At the LAK on r2SCAN geometries level, an O atom (bonded to 2 In and 1 Ga; 3.56 Å from the defect) at interstitial H (charge -1; as H on metal; nearest metals Zn at 1.6 Å, In at 1.8 Å, Ga at 2.5 Å, Zn at 3.0 Å and In at 3.2 Å) in InGaZnO<sub>4</sub> (amorphous, quench rate = 270 K/ps) (remark: such values missed their lab check; a learned potential made the glass; usually not the lowest form at this charge) shows a ¹⁷O quadrupole coupling constant (C_Q) of 3.91 MHz.